| crystal | case | functional | remark | energy with respect to surface-adsorbed O [eV] |
|---|---|---|---|---|
| interstitial O in the Ru(10-10) subsurface | 4.3 O/nm² adlayer (3 per cell), weakest-bound atom placed in its most stable position 2.15 to 4.3 Å beneath the surface, all others adsorbed | r²SCAN+rVV10 on rescaled rev-vdW-DF2 geometries | the same calculation in rev-vdW-DF2 missed its lab check on pure metals | 3.88 |